Calculated properties

1. short-circuited capacitor of wurtzite Al$_{0.67}$Sc$_{0.33}$N (0001) between a Pt(111) bottom electrode and a W(110) top electrode, 8 cation planes thick, ordered alloy with zigzag chains of the rarer cation, fcc Pt and bcc W strained to fit the film, abrupt single-domain model, polarized toward the top interface, at the interface that the polarization points toward: r²SCAN+rVV10 (remark: not checked against measurements; an electrode reconstructed) surface density of contacts between the film's Sc and the electrode's W 16.9 per nm², shortest contact distance between film Sc and electrode W atoms 2.81 Å, interatomic distance averaged over Sc(film)···W(electrode) contacts 3.49 Å